{"compound": "the transition state of the gas-phase ligand exchange ReF6 + TiCl4 → ReClF5 + TiCl3F", "system": "doublet path, step 2 of 2", "method": "ωB97X-D3(BJ)", "d(Re–F) for the bond broken by the reaction [Å]": 2.16, "Re-F MBO (bond broken on reaction)": 0.34, "d(Ti–Cl) for the bond broken by the reaction [Å]": 2.55, "Ti-Cl MBO (bond broken on reaction)": 0.47, "r_Re–Cl (bond formed during the reaction) [Å]": 2.41, "Mayer bond index of the Re-Cl bond that the reaction creates": 0.73}